Hf2Ge [I4/mcm, tetragonal], substitutional Pd impurity at the Ge site, dopant: Pd, 25%; r2SCAN meta-GGA; lattice constant a: 6.609 Å; lattice constant c: 5.315 Å; mean distance from the doped site to its 10 nearest neighbours: 2.811 Å; change in volume per atom: 0.799 %
CoSn2, (100) slab, film thickness ~13 Å; DFT (PBEsol); lattice constant a: 5.399 Å; lattice constant b: 6.278 Å; mean distance to the nearest neighbour: 2.585 Å; height between the outermost atoms: 11.60 Å
Sr2Ir4AlGe3 [P-4m2, tetragonal]; r2SCAN meta-GGA; lattice constant a: 4.227 Å; lattice constant c: 10.48 Å
ordered In0.375Ga0.625Te0.5Se0.5 [Pm, monoclinic]; r²SCAN+D3(BJ); lattice constant a: 6.962 Å; lattice constant b: 4.013 Å; lattice constant c: 16.95 Å
Ta2MoCN2 [Pm]; r2SCAN meta-GGA; lattice constant a: 5.176 Å; lattice constant b: 2.889 Å; lattice constant c: 5.233 Å; density: 12.13 g/cm³; mean distance to the nearest neighbour: 2.072 Å; mean distance from Mo to its 6 nearest neighbours: 2.159 Å
Ba3SrAs [R-3m], K substituting for Ba, 1 in 21; r2SCAN meta-GGA; lattice constant a: 9.268 Å; lattice constant c: 11.30 Å; mean distance from the doped site to its 2 nearest neighbours: 3.388 Å; change in volume per atom: -0.080 %
Sn3Ge8Si3 [P1, triclinic], substitutional In impurity at the Si site (next to 4 Ge), site fraction 1/6; r2SCAN meta-GGA; lattice constant a: 4.105 Å; lattice constant b: 7.155 Å; lattice constant c: 12.51 Å; mean distance from the doped site to its 4 nearest neighbours: 2.606 Å; change in volume per atom: 1.969 %
Zr5InPb3 [P6_3/mcm, hexagonal], substitutional Hg impurity at the In site, site fraction 1/4; r2SCAN meta-GGA; lattice constant a: 8.894 Å; lattice constant c: 6.021 Å; mean distance from the doped site to its 8 nearest neighbours: 2.928 Å; change in volume per atom: -0.134 %
TiMo3Si2C6 [P3m1], N substituting for C (site 5 of 6), 1 in 24; r2SCAN meta-GGA; lattice constant a: 3.153 Å; lattice constant c: 16.66 Å; mean distance from the doped site to its 4 nearest neighbours: 1.994 Å; change in volume per atom: -0.265 %
Co2Si [Pnma], Ru substituting for Co (site 2 of 2), 1 in 16; DFT (PBEsol); lattice constant a: 4.819 Å; lattice constant b: 3.697 Å; lattice constant c: 7.027 Å; mean distance from the doped site to its 13 nearest neighbours: 2.543 Å; change in volume per atom: 1.782 %
Na2H4BO4Cl [P4/nmm], F substituting for Cl, 1 in 4; r2SCAN meta-GGA; lattice constant a: 7.107 Å; lattice constant c: 4.775 Å; mean distance from the doped site to its 4 nearest neighbours: 2.034 Å; change in volume per atom: -3.643 %
CuCoNiS4 [Imma, orthorhombic]; r2SCAN meta-GGA; lattice constant a: 6.675 Å; lattice constant b: 6.743 Å; lattice constant c: 9.459 Å